D019 ZrNi3 in P63/mmc, neutral Ni vacancy, 24-atom cell | r²SCAN | average DOS within approximately ±0.4 eV of the Fermi level 0.381 states/eV per atom
SnMoS4 in No. 59, arsenic substitutional on sulfur (next to 2 Mo and 1 Sn), 1 in 16 | optB88-vdW | average DOS within approximately ±0.4 eV of the Fermi level 0.369 states/eV per atom
Al3Ag in Pm-3m | PBE+D3(BJ) (remark: doubtful) | average DOS within approximately ±0.4 eV of the Fermi level 0.398 states/eV per atom
epsilon-Au3In, tin substitutional on indium, 12.5% Sn | MS2 | average DOS within approximately ±0.4 eV of the Fermi level 0.293 states/eV per atom
Ba2SrCaNb4O12 in No. 139 | MS2 | average DOS within approximately ±0.4 eV of the Fermi level 0.246 states/eV per atom
GeSi3C3Sn in No. 156 | SCAN | average DOS within approximately ±0.4 eV of the Fermi level 0.119 states/eV per atom
Zr4CuAuSe8 in F-43m | GFN1-xTB (tight binding) | average DOS within approximately ±0.4 eV of the Fermi level 0.869 states/eV per atom | Voigt–Reuss–Hill shear modulus 18.16 GPa | Young's modulus (Voigt–Reuss–Hill average) 50.27 GPa | max. Γ phonon freq. (computed cell) 260.0 cm⁻¹ | Zr2CuSe4–Zr2AuSe4 mixing energy (Fd-3m endmembers as reference) -1.363 meV/atom
NbS2, neutral niobium vacancy in a sheet, 36-atom cell | PBE (remark: doubtful) | average DOS within approximately ±0.4 eV of the Fermi level 0.641 states/eV per atom
InAlSTe2, iodine substitutional on tellurium (6-fold site) in a sheet, 25% I | PBEsol | average DOS within approximately ±0.4 eV of the Fermi level 0.280 states/eV per atom
GdY in No. 187 | PBEsol | average DOS within approximately ±0.4 eV of the Fermi level 1.926 states/eV per atom | spin polarization ratio near the Fermi energy -20.76 % | maximum local spin moment 6.976 μ_B
ScAgGe in No. 157, gallium substitutional on germanium (next to 6 Ag and 3 Sc), 1 in 18 | r²SCAN | average DOS within approximately ±0.4 eV of the Fermi level 0.224 states/eV per atom
ZrTiNbN3 in No. 44 | BLYP | average DOS within approximately ±0.4 eV of the Fermi level 0.413 states/eV per atom